First-principles data

r²SCAN on r²SCAN+rVV10 geometries predicts that Ta-substituted 2H-WSe₂ (P63/mmc, 4.17% of W replaced, N_Ta = 6.7×10²⁰ cm⁻³) (layered bulk, neutral dopants in a periodic supercell, undoped r2SCAN+rVV10 lattice parameters, without SOC) (remark: not checked against measurements; the sampled k-points may miss some valleys) has an EV − EF of 0.259 eV and a Fermi level position below the conduction band minimum of 1.361 eV. LAK on r²SCAN geometries gives crystalline germanium (Fd-3m) with 8.1×10²⁰ cm⁻³ of indium impurities occupying 1.85% of the lattice sites (periodic arrangement of neutral dopant atoms, undoped bulk r2SCAN cell dimensions, without spin-orbit coupling, E_CBM evaluated at L) (remark: not checked against measurements) an EV − EF of 0.349 eV and a Fermi level position below the conduction band minimum of 0.981 eV.